Calculated properties

Within DFT (PBE), AsFeMg (space group Pnma) is found to have a lattice parameter a of 13.22 Å, a unit-cell parameter b of 3.944 Å and a cell length c of 7.084 Å. Ba2Se6SnTi (space group P4/mmm) was studied in DFT (PBE), where its theoretical band-gap energy equals 0.0 eV. zinc-blende SiGe (space group F-43m) was studied in DFT (r2SCAN), where its lattice parameter a equals 5.544 Å, its D_calc equals 3.925 g/cc and its nearest-neighbor distance averaged over all atoms equals 2.401 Å. Within PET-MAD-S 1.6+D3(BJ) (machine-learned potential), Mo2S2SeTe (space group P3m1) is found to have a volume of 20 Å3/atom. Within DFT (LDA), Ba2O6ScTa (space group P4/mmm) (remark: doubtful) is found to have a direction-averaged optical dielectric constant of 5.197. CoCu (space group P-6m2) (ε_[11-20] = +2%, uniaxial) was studied in WC, where its magnetic moment equals 0.8 μB per atom. AsIn3PSb (space group Cm) was studied in PBE+D4, where its volume equals 30 Å3/atom. Hf3O8Zr (space group I-42m) was studied in RPBE, where its theoretical band-gap energy equals 4.5 eV. Within DFT (LDA), SnZnS2 (space group P-6m2) is found to have a volume of 25 Å3/atom. In the lab, unstrained GeTe (rhombohedral, R3m) shows a highest zone-centre phonon of 122 cm⁻¹ (A1 mode, Raman). rhombohedral GeTe (+1.6% (11-20) biaxial strain) was studied in DFT (PBE) (remark: without LO-TO splitting), where its maximum zone-center phonon frequency (no LO-TO splitting) equals 142 1/cm. S3SeTiZr (space group P3m1) (ε_[11-20] = +2%, uniaxial) was studied in r²SCAN+D3(BJ), where its avg. transverse strain εT equals -0.392 %. AlGa2InS4 (space group P3m1) was studied in PBE+D3(BJ), where its hole eff. mass (directional harmonic avg.) equals 0.530 mₑ.